Calculated properties

Crystal; System; Method; Remark; Infrared intensity (per cell, field normal to the surface) [km/mol]
α-cristobalite SiO2(101) with 4.9 single silanols per nm²; "band of the Hf-O stretch of O bonded to C and Hf (mixed with the skeletal bend at O bonded to C and Hf; rock of CH3 bonded to C; the higher in wavenumber of 2 such; one mode per cell) at the reacting site after the step O-H* + Hf(OEt)4 → O-Hf(OEt)3* + EtOH, 1.6 nm² cell"; r2SCAN+rVV10; "not checked against measurements; the product may have lower forms"; 0.6